DFT results

Calculations on Ti2Mo3CoAl2 in C2/m with r²SCAN yield an enthalpy of formation of -0.13 eV per atom.
Calculations on Mg4As2Se in Fd-3m with HSE06 yield a calculated direct gap Eg^dir of 1.17 eV and a calculated band gap in the presence of spin-orbit coupling of 1.09 eV.
With r²SCAN, we obtain for Ti2InB2 in P-6m2 a mean specific surface energy of the Wulff polyhedron of 2.17 J/m^2, an ECS flatness of 1.17, an equilibrium crystal shape (ECS) elongation of 1, a sphericity of the Wulff shape of 0.95 and a nanoparticle formation energy (size 5 nm) of -0.576 eV per atom.
Calculations on Re6OsCN2 in P-6m2 with r²SCAN yield a magnetization M of 0.00 μB per atom.
With r²SCAN, we obtain for Li3Ag9Te2 in P21/m an enthalpy of formation of -0.34 eV per atom.
With a learned potential, on slabs that it relaxed and DFT didn't, we obtain for Zr6GeBiN2 in Pmmn an area-weighted surface energy of the Wulff shape (MLIP-relaxed slabs, no DFT relaxation) of 1.78 J/m^2, a relative area of the predominant {hkl} family on the equilibrium crystal shape (ECS), from MLIP-optimized slabs without DFT reoptimization of 27 %, a flatness of the Wulff polyhedron based on surface slabs relaxed only with a machine-learned force field of 1.27, an elongation of the equilibrium crystal shape from slabs relaxed with a machine-learned potential rather than DFT of 1.18 and an equilibrium morphology sphericity (slabs optimised by ML potential, not by DFT) of 0.93.
Calculations on TcTe7S4O27F in P1 (compare: mixture) with PBEsol yield a PBEsol equilibrium volume of 14.52 Å³ per atom, an E_form at the PBEsol level of -1.210 eV per atom and a largest magnetic moment on any atom in GGA-PBEsol of 2.04 Bohr magnetons.
With r²SCAN, we obtain for CsScTe2 in C2/c an enthalpy of formation of -1.40 eV per atom.